Simulation summary

| crystal | system | theory | remark | intensity-weighted band center in the harmonic approximation [cm⁻¹] |
|---|---|---|---|---|
| α-cristobalite SiO2(101) surface with 4.9 single silanol groups per nm² | band of the antisymmetric deformation of CH3 bonded to Si (6 modes per cell) at the reacting site before the step O-SiMe3* + MgCp2 → O-Mg(C5H5)* + Si(C5H5)Me3 (earlier: SiMe3(NMe2) binds at O-H and loses NMe2 as HNMe2), 1.6 nm² supercell | PBEsol | such values missed their lab check in r2SCAN+rVV10 | 1388 |